Compound & Space group & Case & Theory & Remark & ²³Na isotropic hyperfine coupling constant [MHz] & Anisotropic ²³Na hyperfine constant b (A∥ = a + 2b) [MHz] \\
\hline
MgO & Fm-3m & Na on Mg's site next to Ti on Mg's site, charge 0, spin 1/2, about Cs symmetry, nucleus: Na with 6 O at 2.19 to 2.24 Å, part of the defect, 2.97 Å from the atom with the most spin & DD-PBE0 on HSE06 geometries & the isotropic part lacks core polarization & -0.14 & 0.81 \\
low quartz (SiO₂) & - & complex formed by a N substitutional on O and Na in an interstitial position, charge +1, spin 1/2, about C1 symmetry, nucleus: Na with 5 O at 2.16 to 2.53 Å and 1 N at 2.43 Å, part of the defect, 2.43 Å from the atom with the most spin & DD-PBE0 on HSE06 geometries & the isotropic part lacks core polarization & -4.82 & 0.70 \\
alpha-Al2O3 & R-3c & Na on Al's site, charge -1, spin 1/2, about C1 symmetry, nucleus: Na with 6 O at 2.04 to 2.25 Å, part of the defect, 2.1 Å from the atom with the most spin & HSE & the isotropic part lacks core polarization & 5.25 & 7.36 \\